First-principles data

- Co3Ni4 [Immm]: r2SCAN B_0 223 GPa
- CaZrSe3 [C2/m]: r2SCAN V/N 28 A^3/atom
- Bi3Lu2 [P4/nmm]: r2SCAN+rVV10 ρ 10.51 g/cc, atomisation energy per atom 4.00 eV/atom, N(E_F) 0.308 per eV per atom
- AlFeSb [P3m1]: r2SCAN+rVV10 (remark: the magnetic order is undecided) largest atom-resolved magnetic moment 2.94 μB, volume magnetization μ_0M 0.45 T, absolute value of the spin polarization at E_F 9 %, energy of the lowest non-ferromagnetic order relative to the ferromagnetic state 0.0 meV per magnetic atom
- Fe4KSb12 skutterudite: r2SCAN V/N 23 A^3/atom
- BaO5Pt2 [C2/c]: r2SCAN theoretical E_g^dir 1.67 eV
- Au2BaNbS4 [Cm]: r2SCAN V/N 24 A^3/atom
- Ba2GaSbO6 [Fm-3m]: r2SCAN magnetic moment 0.0 μB per atom
- TlSr4Hf12TaO32 [R-3]: HSE06 magnetic moment 0.0 μB per atom
- HgZn3Se4 [I-42m]: HSE06 theoretical E_g^dir 1.67 eV
- FeF3 (ferric fluoride) [P63/mmc]: r2SCAN+U E_f -2.5 eV/atom [measured: FeF3 (trigonal, R-3c): formation enthalpy = -1042 kJ/mol]
- AlNTi3 [Cmcm]: the RPA on formation and cohesion (on r2SCAN's orbitals) (remark: from hcp Ti) RPA formation energy -0.99 eV/atom